Simulation summary

amorphous Ga-Zn oxide (Ga:Zn = 1:5), O atom (neighbours Ga at 1.82 Å (which has 4 O), Zn at 1.96 Å (4 O), Zn at 1.97 Å (4 O)), defect-free, quenched sample 4 | HSE06 ΔSCF on r2SCAN geometries (remark: not checked against measurements; a learned potential made the glass) | oxygen 1s core-level binding energy minus its mean value in the film without defects: -0.01 eV
a-InZnO (In:Zn = 1:1), O atom (neighbours In at 2.12 Å (which has 5 O), In at 2.14 Å (5 O), Zn at 2.15 Å (4 O), In at 2.19 Å (5 O); 2.6 Å from the defect) at an O vacancy with one H 3.6 Å away (charge -1; as H on metal; the missing O was bonded to 1 In and 3 Zn; the metals nearest to the vacant site are In at 2.0 Å, Zn at 2.1 Å, In at 2.4 Å, In at 2.6 Å and Zn at 3.1 Å) | r2SCAN ΔSCF (remark: not checked against measurements; a learned potential made the glass; it may ionize in a larger cell; metals trap two of the electrons, and in HSE06 such forms are almost never as stable as charge +1; without the cell's charged background, about 0.2 eV higher per unit of positive charge) | oxygen 1s core-level binding energy minus its mean value in the film without defects: 0.31 eV
amorphous HfO2 film on amorphous SiO2, O atom (bonded to 3 Hf at 2.03 to 2.11 Å; 2.5 Å from the defect's centre; 3.4 Å into the amorphous HfO2 from the interface) at interstitial O (charge -2; 2.8 Å into the amorphous HfO2 from the interface) in a stack | PBEsol ΔSCF on HSE06 geometries (remark: atoms' shifts narrowly missed their lab check; one small model of the interface; includes a wider rearrangement of the stack; atoms move off their sites) | O 1s binding energy shift relative to the average inside the defect-free amorphous HfO2: -0.56 eV | initial-state term of the O 1s XPS chemical shift, measured from the mean peak position within the amorphous HfO2 layer of the model without the defect: -0.60 eV | O 1s final-state shift, referenced to the mean peak position in the interior of the pristine amorphous HfO2: 0.04 eV
GaN(10-10), with one NH2 on each top Ga and one H on each top N, O atom (in O2; bonded to O, and to Ga of the surface; accepting an H bond from N) of reacted O3 (split into H2NO (with NH2 from the slab, with no bond to the surface) and O2 (on Ga)), coverage 1.01 per nm² | r2SCAN ΔSCF on r2SCAN+rVV10 geometries (remark: not checked against measurements; other products may be lower) | BE(O 1s) − BE(O 1s, O bonded to O in O3 gas): -5.60 eV | O 1s XPS shift, initial-state part (ref. O bonded to O in O3 gas): -2.75 eV | final-state contribution ΔE_final to the O 1s BE shift from O bonded to a neighboring O in gaseous O3: -2.85 eV
amorphous Al2O3 film on amorphous InGaZnO4, O atom (bonded to 1 H at 0.98 Å, 1 Zn at 1.96 Å and 1 Ga at 1.99 Å; bonded to the added H; 1.7 Å into the amorphous InGaZnO4 from the interface) at Cu on Ga's site with added H (charge 0; spin moment 1 μB; 1.5 Å into the amorphous InGaZnO4 from the interface) in a stack | r2SCAN ΔSCF on HSE06 geometries (remark: atoms' shifts narrowly missed their lab check; one small model of the interface; the mean of any spin-split line; includes a wider rearrangement of the stack) | O 1s binding energy shift with respect to the same atom without the defect: 2.18 eV
SiO2 on Si(001), O atom (bonded to 2 Si at 1.59 to 1.66 Å with an angle of 152°; 3.5 Å from the defect's centre; 0.7 Å into the Si from the interface) at P on Si's site with added H (charge +2; 2.7 Å into the Si from the interface) in a stack | HSE06 ΔSCF (remark: atoms' shifts narrowly missed their lab check; one small model of the interface; includes this model's interface dipole) | O 1s binding energy shift relative to the average inside the defect-free amorphous SiO2: 0.05 eV
amorphous Ga-Zn oxide (Ga:Zn = 2:1), O atom (neighbours Ga at 1.87 Å (which has 3 O), Ga at 1.88 Å (5 O), Ga at 1.98 Å (5 O); 3.06 Å from the defect) at an O vacancy (charge 0; the missing O was bonded to 3 Ga; nearest metals Ga at 1.4 Å, Ga at 1.6 Å, Ga at 2.0 Å, Zn at 3.4 Å and Ga at 3.5 Å) | HSE06 ΔSCF on r2SCAN geometries (remark: not checked against measurements; a learned potential made the glass) | oxygen 1s core-level binding energy minus its mean value in the film without defects: -0.55 eV
amorphous In-Ga-Zn oxide (In:Ga:Zn = 3:1:2), O atom (neighbours Zn at 1.89 Å (which has 4 O), Zn at 1.91 Å (5 O), In at 2.10 Å (6 O); 3.59 Å from the defect) at an O vacancy with one H 3.3 Å away (charge -1; as H on metal; the missing O was bonded to 3 In and 1 Zn; the metals nearest to the vacant site are In at 1.7 Å, In at 2.1 Å, In at 2.5 Å, In at 2.7 Å and Zn at 3.7 Å) | LAK ΔSCF on r2SCAN geometries (remark: not checked against measurements; a learned potential made the glass; it may ionize in a larger cell; metals trap two of the electrons, and in HSE06 such forms are almost never as stable as charge +1; without the cell's charged background, about 0.2 eV higher per unit of positive charge) | oxygen 1s core-level binding energy minus its mean value in the film without defects: -0.84 eV
amorphous In-Ga-Zn oxide (In:Ga:Zn = 3:1:1), O atom (of a hydroxyl; neighbours In at 2.18 Å (which has 6 O), In at 2.21 Å (6 O), In at 2.44 Å (6 O); H at 0.994 Å; 0.99 Å from the defect) at interstitial H (charge +1; as a hydroxyl; nearest metals Zn at 2.2 Å, In at 2.4 Å, In at 2.6 Å, Ga at 2.6 Å and In at 2.9 Å) | LAK ΔSCF on r2SCAN geometries (remark: a learned potential made the glass; without the cell's charged background, about 0.2 eV higher per unit of positive charge) | oxygen 1s core-level binding energy minus its mean value in the film without defects: 1.30 eV
clean monoclinic HfO2(-111) slab, O atom (bonded to Mo) of intact adsorbed MoOCl4, surface coverage 0.76 nm⁻² | r2SCAN ΔSCF on r2SCAN+rVV10 geometries (remark: not checked against measurements; less sure, as electrons probably drifted into a level that the hole pulls down) | E_B(O 1s) − E_B(O 1s, O bonded to Mo in MoOCl4 gas): -2.33 eV | final-state effect on the O 1s core-electron binding energy shift from O bonded to Mo in gaseous MoOCl4: -1.33 eV
amorphous In-Ga oxide (In:Ga = 1:1), O atom (neighbours Ga at 1.86 Å (which has 4 O), Ga at 1.90 Å (5 O), In at 2.10 Å (6 O)), defect-free, quenched sample 7 | LAK ΔSCF on r2SCAN geometries (remark: not checked against measurements; a learned potential made the glass) | oxygen 1s core-level binding energy minus its mean value in the film without defects: -0.20 eV
cubic yttrium oxide (Ia-3), scandium dopant on an yttrium site, charge 0, on the Y site with 6 O at 2.28 Å, atom: O with 1 Sc at 2.18 Å and 3 Y at 2.26 to 2.33 Å, 2.2 Å from the defect | r2SCAN ΔSCF (remark: such values missed their lab check) | O 1s core-level shift relative to the perfect crystal: -0.06 eV | initial-state O 1s binding-energy shift with respect to the pristine crystal: -0.01 eV | ΔE_B(O 1s) due to final-state effects (vs. the pristine host): -0.05 eV
Cu(111) (clean surface), O atom (bonded to P, and to Cu of the surface) of intact adsorbed POCl3, surface coverage 1.14 nm⁻² | r2SCAN ΔSCF on r2SCAN+rVV10 geometries (remark: not checked against measurements; at best metastable, as a reacted form is lower) | BE(O 1s) + Φ(adsorbate-free surface) − BE(O 1s, O bonded to P in POCl3 gas): -1.07 eV | O 1s BE shift, initial-state part (adsorbate-free surface WF added, reference: O bonded to P in gas-phase POCl3): 1.55 eV | O 1s BE shift due to final-state effects, referenced to O bound to P in POCl3 vapor (WF of the adsorbate-free surface added to the BE): -2.62 eV
orthorhombic Hf0.5Zr0.5O2 between TiN(111) electrodes with 5.6 more O per nm², O atom (bonded to 2 Hf at 1.99 to 2.11 Å and 2 Zr at 2.14 to 2.82 Å; 3.3 Å from the defect's centre; 3.9 Å into the orthorhombic Hf0.5Zr0.5O2 from the electrode's outer plane that the polarization points towards) at N on O's site (1.5 Å outside the electrode's outer plane that the polarization points towards) in a stack | LAK ΔSCF on r2SCAN geometries (remark: atoms' shifts narrowly missed their lab check; one small model of the interface; the oxide has a head-to-head domain wall; the shift's zero is unsure by a few tenths of an eV) | ΔBE O 1s vs. the mean reference line at 3 to 5.5 Å from the metal in pristine o-Hf0.5Zr0.5O2: -0.30 eV
HfZrO4 (Pc), Sc on Hf's site next to Ta on Hf's site, polar orthorhombic phase, Hf and Zr in alternate (001) planes, charge 0, atom: O with 1 Ta at 2.00 Å, 2 Zr at 2.12 to 2.25 Å and 1 Sc at 2.42 Å, 2.0 Å from the defect | PBEsol ΔSCF on r2SCAN geometries (remark: such values missed their lab check) | oxygen 1s core-electron binding energy minus its value at the same site in the defect-free lattice: 0.11 eV | O 1s core-level shift with respect to the site-averaged pristine bulk value: 0.34 eV
4H-silicon carbide (P63mc), germanium–oxygen defect pair (Ge_Si–O_C), 4H polytype, charge +2, on the C site with 4 Si at 1.88 to 1.90 Å and the Si site with 4 C at 1.89 to 1.90 Å, atom: O with 3 Si at 1.94 Å and 1 Ge at 2.24 Å, part of the defect | r2SCAN ΔSCF (remark: such values missed their lab check) | O 1s core-level shift with respect to O_C in the +2 charge state: -0.16 eV | initial-state contribution to the O 1s core-level shift relative to substitutional O on the C site in charge state +2: -0.18 eV | final-state contribution to the O 1s core-level shift relative to O on the C site in charge state +2: 0.02 eV